When the reaction Cl* + H* → HCl(g) (recombinative desorption) at neighbouring atoms of two dimers in one row (Si-Cl and Si-H) on Si(001) 2×1 surface, H-terminated away from the reaction site, with one Sb atom immediately beneath the site (slab model with a 2.36 nm² lateral cell) is calculated with rev-vdW-DF2//r2SCAN+rVV10 (remark: r2SCAN+rVV10 missed its lab check on barriers), the activation barrier is 1.83 eV and the reverse barrier from the adsorbed products is 0.01 eV. We ran r2SCAN ΔSCF on HSE06 geometries on an O atom (bonded to 1 Si at 1.61 Å and 1 Hf at 2.01 Å with an angle of 141°; 0.1 Å into the amorphous SiO2 from the SiO2/HfO2 interface nearest the channel's lower face) in a stack of Si(001)/SiO2/HfO2 stack (remark: atoms' shifts narrowly missed their lab check; one small model of the interface) and found that its O 1s binding energy minus its mean inside the amorphous SiO2 on the top side of the channel is -1.36 eV. We ran a mean-field microkinetic model on optB88-vdW//rev-vdW-DF2 (worse than guessing on published processes) on Ru deposition on an Ru(0001) substrate by thermal ALD with sequential exposures to Ru(PF3)5 and then CH3OH (doses: 10 Pa for 2 s then 100 Pa for 10 s, with 5 s purges) (remark: this model missed its lab check; no growth of Ru, with solid C favoured; that may be false, as this functional puts deposition too far uphill; not yet steady) and found that its net Ru gain per ALD cycle at a substrate temperature of 200 °C is 0.00 atoms/nm². When aqueous-phase Si–C scission by F⁻ in the Si(OH)F2-CH2SiH3 cluster model of SiC or SiCO (1 M etchant, 3 more waters treated explicitly, associative channel) is calculated with ωB97M-V/SMD//B3LYP-D4 (remark: this method missed its lab check), the gas-phase electronic energy component of the Gibbs free energy of activation at 25 °C is 9.6 kJ mol⁻¹, the implicit solvation term in ΔG‡ (25 °C) is 59.7 kJ mol⁻¹, the zero-point component ΔE_ZPE of the Gibbs activation energy at 25 °C is 4.9 kJ mol⁻¹, the finite-temperature enthalpy correction to the Gibbs free energy barrier (without ZPVE) at 25 °C is -6.3 kJ mol⁻¹ and the entropic component of the activation free energy (−TΔS, 25 °C) is 70.0 kJ mol⁻¹. We ran PBEsol + Kubo-Greenwood on randomly placed C atoms on N sites in HfN in Fm-3m (12.0 per 100 lattice sites, or 24% of the N sites, atoms at rest, averaged over directions) (remark: not checked against measurements) and found that its residual electrical resistivity is 7.0 μΩ·cm and its ρ_res/c (c = defect concentration) is 0.58 μΩ cm per % of sites. We ran LDA on HfO2 with the monoclinic P21/c structure, Mg acceptors on 3.12% of the cation sublattice, O-site vacancies (1.56%) providing charge compensation (lattice-matched to the polar phase's (001) plane under -3% biaxial strain, own minimum-energy orientation, cation disorder from a single Hf31MgO63 SQS) (remark: not checked against measurements) and found that its energy difference from the polar Pca2_1 film, E − E_film(Pca2_1) is -36.9 meV per formula unit. When gaseous SeMe(SH) (name: methyl(sulfanyl)selenium) is calculated with B2GP-PLYP-D3(BJ)//ωB97X-D3(BJ) (remark: not checked against measurements), the VIE is 8.85 eV, the adiabatic IP is 8.19 eV, the adiabatic electron affinity is 0.65 eV and the vertical photodetachment energy of the anion is 1.89 eV. We ran transition-state theory on r2SCAN+rVV10 on SnCl4 adsorbed on a-HfO2 (6.7 OH/nm²) (1.19 nm² of surface per supercell) (remark: not checked against measurements; one patch of a glass that a learned potential made) and found that its Arrhenius desorption activation energy of the intact molecule at 250 °C is 2.11 eV, its log10(A_des / s⁻¹) for molecular desorption at 250 °C is 17.9, its log10 of the rate constant for non-dissociative desorption in s⁻¹ at 150 °C is -7.3, its log10 of the rate constant for non-dissociative desorption in s⁻¹ at 250 °C is -2.5, its log10 of the rate constant for non-dissociative desorption in s⁻¹ at 350 °C is 0.8 and its log10 of the rate constant for non-dissociative desorption in s⁻¹ at 450 °C is 3.1. When the gas-phase dissociative ionization e⁻ + AlMeI2 → AlMeI + I⁺ + 2 e⁻ is calculated with CCSD(T)//ωB97X-D3(BJ) (remark: not checked against measurements), the reaction threshold energy from thermochemistry at 0 K is 13.77 eV. When dicobalt hexacarbonyl tert-butylacetylene adsorbed on bare α-quartz SiO2(0001), closed by siloxane bridges (undissociated, 0.70 molecules/nm²) is calculated with ωB97M-V//r2SCAN+rVV10 (remark: not checked against measurements), the binding energy to the surface (negative if bound) is -0.81 eV. We ran PBEsol ΔSCF on r2SCAN+rVV10 geometries on a C atom (in C5H7O2; bonded to O and 2 C, and to N of the surface; one of 2 alike) of reacted acetylacetone (enol) (split into C5H7O2 (on N and Si) and H (on N)) on pristine β-Si3N4(0001) (at a coverage of 0.67/nm²) (remark: not checked against measurements; the surface is metastable, as it has a lower form; other products may be lower) and found that its shift in carbon 1s binding energy from that of carbon bonded to O and 2 C in gaseous acetylacetone at heavy-atom distances of 1.25, 1.43 and 1.50 Å is 0.35 eV. When the reaction Ru(tmm)(CO)3 → C7H5O3Ru* + H* (by C-H scission; Ru(tmm)(CO)3 = tricarbonyl(trimethylenemethane)ruthenium) at a full inhibitor layer of acetic acid (bound by AcOH → C2H3O2* + ½ H2; 7.4 per nm²), less one molecule per cell, on bare W(110) slab (A = 1.48 nm², P = 10 Pa) is calculated with transition-state theory on optB88-vdW//r2SCAN+rVV10 (remark: not checked against measurements; a lower path may exist; assumes that the H is carried off; with estimated vibrations), the base-10 logarithm of the per-site net rate in s⁻¹ at 150 °C, assuming no competing reactions is -34.1, the base-10 logarithm of the per-site net rate in s⁻¹ at 250 °C, assuming no competing reactions is -28.3 and the base-10 logarithm of the per-site net rate in s⁻¹ at 350 °C, assuming no competing reactions is -24.3. We ran transition-state theory on optB88-vdW//r2SCAN+rVV10 (no better than guessing on published processes) on the initial uptake of tricarbonyl(trimethylenemethane)ruthenium after the inhibitor 2,2,6,6-tetramethyl-3,5-heptanedione (enol) (100 Pa; a layer with a one-molecule gap in each cell wherever it stays) on bare Ru(0001) surface relative to amorphous SiO2 with 4.1 OH nm⁻² (precursor partial pressure 10 Pa) (remark: r2SCAN+rVV10 missed its lab check on sticking probabilities; first steps on ideal surfaces, not a film's selectivity; one patch of a glass that a learned potential made; the limits are for a further step that takes 1 s or no time; the reference surface relaxed to a lower form; the slab has a lower form; this approach missed its lab check on selectivity; uptake on Ru(0001) is rough; uptake on SiO2 may be too low) and found that its lower limit of log_10[R_uptake(Ru(0001))/R_uptake(SiO2)] at 250 °C is 5.7, its lower limit of log_10[R_uptake(Ru(0001))/R_uptake(SiO2)] at 350 °C is 5.6, its upper estimate of log10 of the uptake rate on Ru(0001) relative to SiO2 at 250 °C is 8.3 and its upper estimate of log10 of the uptake rate on Ru(0001) relative to SiO2 at 350 °C is 9.9. We ran RPBE//rev-vdW-DF2 on atomic I adsorbed on Si-terminated TaSi2(10-12) precovered with 6.5 I per nm² (slab area 1.53 × 10⁻¹⁴ cm² per cell) (remark: the same calculation in rev-vdW-DF2 missed its lab check on clean surfaces; the surface itself rearranges; the search may have missed a lower arrangement of the layer) and found that its coverage-induced change in adsorption energy from the clean surface (positive if weaker) is 1.78 eV. When the band of the Mo-O stretch of O bonded to two Al and Mo (mixed with the skeletal bend at Al bonded to six O; one mode per cell) at the reacting site after the step O-H* + MoOCl4 → O-MoOCl3* + HCl on hydroxylated α-Al2O3(0001) surface with 15.3 bridging OH groups per nm² (computational cell 1.4 nm² in area) is calculated with PBEsol (remark: such values missed their lab check in r2SCAN+rVV10; the product may have lower forms; less sure, as it couples to atoms that were held), the harmonic frequency is 732 cm-1. When an α-In2Se3-type monolayer of In2Se3 (at -2% biaxial strain, relaxed from a polar start, fourfold metal below and sixfold above) is calculated with HSE06 on r2SCAN+rVV10 geometries (remark: not checked against measurements; another form is lower than the polar one), the computed band gap Eg is 1.61 eV. We ran ωB97X-D3(BJ) on gaseous FeCl(CO)3 (name: tricarbonylchloroiron) (remark: a ground state's spin is unsure) and found that its lowest Hirshfeld spin population among the carbonyl ligands is -0.07 and its highest CO ligand spin population (Hirshfeld) is -0.02. We ran HSE06 on a Si atom (bonded to 4 N at 1.66 to 1.74 Å; 3.1 Å from the defect's centre; 6.8 Å into the amorphous Si3N4 from the interface) at an N vacancy (charge -3; 4.6 Å into the amorphous Si3N4 from the interface) in a stack of SiO2/Si3N4 (remark: one small model of the interface; atoms move off their sites) and found that its ground-state Si partial charge from intrinsic atomic orbitals is 1.49 e. We ran r²SCAN on ZnO:H (P63mc, [H] = 2.6×10²¹ cm⁻³, 6.25% of O sites) (ordered neutral dopants, r2SCAN lattice parameters of the pristine host, site symmetry 3m, spin-orbit coupling neglected) (remark: the same calculation in HSE06 missed its lab check; another form is close in energy, and other methods may prefer it) and found that its computed bandgap shift of the undoped host with the same number of added electrons and a uniform compensating background is -0.057 eV, its optical bandgap increase of the undoped host with as many excess electrons in a homogeneous neutralizing background is 1.958 eV, its optical mass m_opt with the donors replaced by host atoms and jellium at the same free-electron count is 0.583 m0 and its unscreened Drude plasma energy with the dopants replaced by jellium at the same free-electron density is 2.50 eV. We ran r2SCAN on HSE06 geometries on a complex of a Ga antisite on the Zn site and a N dopant on an O site in InGaZnO4 in P2/m (Ga and Zn ordered in rows, charge +1, spin 1/2, on the O site with 2 Ga and 2 Zn at a mean 2.03 Å, about Cs symmetry, nucleus: O with 2 Ga at 1.91 Å and 1 Zn at 2.02 Å, 2.88 Å from the atom with the most spin) and found that its e²qQ/h for ¹⁷O is 4.18 MHz and its spin-up minus spin-down electron count in the atom's Voronoi cell is 0.021 electrons. When the gas-phase dissociation GaCl3(SMe2) → GaCl3 + Me2S is calculated with PBE0-D3(BJ)//ωB97X-D3(BJ) (remark: not checked against measurements), the BDE at 0 K is 1.20 eV. When the initial uptake of (2,4-dimethylpentadienyl)(ethylcyclopentadienyl)ruthenium after the inhibitor butanal (100 Pa; a layer with a one-molecule gap in each cell wherever it stays) on uncovered TiN(100) compared with amorphous SiO2 having an OH density of 4.1 nm⁻² (precursor partial pressure 10 Pa) is calculated with transition-state theory on rev-vdW-DF2//r2SCAN+rVV10 (no better than guessing on published processes) (remark: this method missed its lab check on sticking probabilities; first steps on ideal surfaces, not a film's selectivity; one patch of a glass that a learned potential made; the slab has a lower form; this approach missed its lab check on selectivity; uptake on SiO2 is rough; uptake on TiN(100) may be too low), the log₁₀ of the uptake-rate ratio of TiN(100) to SiO2 at 250 °C is -41.2 and the log₁₀ of the uptake-rate ratio of TiN(100) to SiO2 at 350 °C is -35.6. When an In atom (neighbours O at 2.07, 2.08, 2.13, 2.15 and 2.15 Å; nearest metal In at 3.16 Å) in amorphous In-Ga-Zn oxide (In:Ga:Zn = 3:1:1) (defect-free, quenched sample 4) is calculated with r²SCAN (remark: not checked against measurements; a learned potential made the glass), the initial-state In 1s core-level shift (CLS) from the mean In binding energy in the defect-free film is 0.34 eV. When an O atom (bonded to 2 Ga and 2 Zn at 1.84 to 2.18 Å) in amorphous GaZnO_x (Ga/Zn = 1/1) (non-defective cell, melt-quench realization 2) is calculated with HSE06 on r2SCAN geometries (remark: such values missed their lab check; a learned potential made the glass), the electric quadrupole coupling constant C_Q of the O-17 nucleus is 3.54 MHz. We ran HISS on interstitial Cl in diamond cubic Si (total magnetic moment 0 μB for q = +1 and 1 μB for q = 0) (remark: depends on the cell's size; such values missed their lab check) and found that its vertical optical ionization energy, electron to the conduction band, initial charge state 0 is 0.08 eV, its Eem for hole capture at q = 0 (vertical, if radiative) is 1.34 eV and its E_opt (vertical), hole photoionization to the valence band from charge +1 is 1.39 eV. When an anatase cell of 8 TiO2 units in which vanadium replaces 2 of the titanium atoms and nitrogen replaces 2 of the oxygen atoms (lowest-energy arrangement identified, zero stress, space group P21, ideal anatase setting with a ≤ b, monodomain, clamped (constant-strain) response at 0 K) is calculated with r2SCAN+rVV10 with PBEsol's Born charges and ε∞ (remark: this method missed its lab check; the cell is polar, so this may be a frozen ferroelectric's response), the secant permittivity along b between ±1 MV/cm is 45.5, the field-induced polarization at 1 MV/cm along the b axis, for the stiffer field polarity is 3.88 μC/cm², the volumetric capacitive energy density at 1 MV cm⁻¹ along b, for the field sign giving the smaller induced polarization is 1.93 J/cm³, the change in polarization on applying 1 MV/cm along the softer of the ±b directions is 4.00 μC/cm² and the ESD at 1 MV/cm along b (softer bias polarity) is 2.01 J/cm³. When an ordered monolayer of the thiol C12H26S (R-SH → RS* + ½ H2, R = dodecyl) on bare Ir(111) (5.24 molecules per nm², 1 per cell) is calculated with rev-vdW-DF2 (remark: this kind of calculation missed its lab check; such changes were mostly too negative), the work function shift ΔΦ on coating is -2.37 eV. When gaseous Zr(MeCp)2Me⁻ (anion of: methylbis(methylcyclopentadienyl)zirconium) is calculated with ωB97M-V//ωB97X-D3(BJ) (remark: a ground state's spin is unsure), the ground-state multiplicity is 1. We ran r2SCAN+rVV10 on tetragonal Hf0.5Zr0.5O2 in P42/nmc with V at 12.5% of the cation sites and cation vacancies at 3.12% of the cation sites for charge neutrality (fully relaxed Zr14Hf13V4O64 supercell, one special quasi-random structure) (remark: the tetragonal cell is distorted, and is tetragonal only on average) and found that its V per cation is 33.45 Å^3. When the gas-phase reaction CH2CCHC(CH2)OH → CH2C(OH)CHCCH + H is calculated with a collision-limit estimate on ωB97M(2)//PBE0-D3(BJ) with Lindemann falloff (remark: not checked against measurements), the upper bound on the rate constant as log10(k/s⁻¹), 300 °C, 100 Pa N2 is -14.8. We ran r2SCAN on r2SCAN+rVV10 geometries on a C atom (in C5H7O2; bonded to 3 H and C; one of 2 alike) of reacted acetylacetone (enol) (split into C5H7O2 (on Ga) and H (on N)) on clean GaN(10-10) slab (at a coverage of 1.01/nm²) (remark: other products may be lower) and found that its net Bader charge of the carbon atom in the ground state is -0.01 e, its Bader charge on core-ionised C, counting the hole's positive charge is -1.11 e and its ΔN_Bader of the adsorbate (core-hole state minus ground state, overestimates charge transfer) is 0.15. When the loss of H⁺ from the neutral complex [Ta(O2)(OH)3(H2O)2] to give [Ta(O2)(OH)4(H2O)]⁻ in water (ligand, in any protonation state: peroxide) is calculated with ωB97M-V/C-PCM//B3LYP-D4 with no outer waters and a literature proton hydration energy (remark: the same calculation in ωB97M-V/SMD missed its lab check), the −log Ka at 25 °C is 4.5.